Calculated properties

1. CH2CHCHO(ads) → CH2CHCO(ads) + H(ads) on the Ru(0001) surface: optB88-vdW//rev-vdW-DF2 (remark: not checked against measurements) energy change of the surface reaction, each species adsorbed on its own -0.25 eV